Computed values

According to r2SCAN meta-GGA, the (111) surface of orthorhombic barium rhodium phosphide (BaRh$_{2}$P$_{4}$) (Fddd) has a WF of 3.16 eV.